DFT results

near-interface Si dangling bond with two O and one Si back-bonds at SiO₂ on Si(111), 1.4 Å into the amorphous SiO2 from interface 1, total charge 0, reaction: Si-H → H in one of that atom's back bonds by r2SCAN (remark: one path at one site in one model; the same calculation in HSE06 missed its lab check) → activation energy of the forward reaction 2.62 eV, Ea,rev 0.64 eV, EFS − EIS 1.98 eV